Simulation summary

PBE predicts that CoGe3 (P4_2/mnm) has a density of states within about 0.4 eV of the Fermi level of 0.525 states/eV per atom.
PBEsol predicts that VCo2NiSi2 (P2_1/m) (-1% uniaxial deformation along [001]) has a density of states within about 0.4 eV of the Fermi level of 0.872 states/eV per atom, an energy relative to the unstrained cell of 0.877 meV/atom and a uniaxial stress, positive in tension of -2.389 GPa.
SCAN gives HfNb3O8 (C2/m) a density of states within about 0.4 eV of the Fermi level of 0.532 states/eV per atom.
PBE predicts that MnFe2Pt2Ni7 (Pmmm) has a density of states within about 0.4 eV of the Fermi level of 0.874 states/eV per atom, a spin polarisation near the Fermi level of -36.61 % and a largest spin moment on one atom of 3.517 μB.
LAK predicts that L10 MnPd (P4/mmm) (+3.6% shear strain between [100] and [001]) (remark: doubtful: the run may have ended in a false, metastable or unconverged electronic or spin state) has a density of states within about 0.4 eV of the Fermi level of 0.322 states/eV per atom.
r²SCAN+rVV10 predicts that Zr5AsPTe4 (R3m) (+2% (0001) biaxial strain) has a density of states within about 0.4 eV of the Fermi level of 0.341 states/eV per atom.
rVV10 gives Sn3Si4C3Ge4 (R3m) (at 6 GPa) a density of states within about 0.4 eV of the Fermi level of 0.302 states/eV per atom.
optB88-vdW gives ordered NbMoGe1.5Si2.5 (Amm2) a density of states within about 0.4 eV of the Fermi level of 0.318 states/eV per atom.
PBEsol gives In2GaBi3 (C222) a density of states within about 0.4 eV of the Fermi level of 0.370 states/eV per atom.
WC predicts that AuInSn (Amm2) has a density of states within about 0.4 eV of the Fermi level of 0.390 states/eV per atom.
PBEsol predicts that PbSi2Ge3 (C222) (-3% biaxial strain in the (010) plane) has a density of states within about 0.4 eV of the Fermi level of 0.090 states/eV per atom.
optB88-vdW predicts that ordered W0.25Mo0.75S0.25Te1.75 (Pm) (strained +4.5% in shear between [010] and [001]) has a density of states within about 0.4 eV of the Fermi level of 0.340 states/eV per atom, an energy relative to the unstrained cell of 2.534 meV/atom and a shear stress of 0.653 GPa.
PBEsol gives TaIrNi (Pnma) a density of states within about 0.4 eV of the Fermi level of 0.774 states/eV per atom, a shear modulus (Hill average) of 66.69 GPa and a Young's modulus (Hill average) of 184.8 GPa.
PBE predicts that HfW3Mo2N6 (C2/m) (-2.4% (001) biaxial strain) has a density of states within about 0.4 eV of the Fermi level of 0.377 states/eV per atom, an energy relative to the unstrained cell of 27.93 meV/atom and a mean in-plane stress, positive in tension of -18.00 GPa.
PBE predicts that fluorite-type SnO2 (Fm-3m) (remark: doubtful) has a density of states within about 0.4 eV of the Fermi level of 0.022 states/eV per atom.
revPBE predicts that TaMo2ReS8 (P-6m2) has a density of states within about 0.4 eV of the Fermi level of 0.390 states/eV per atom.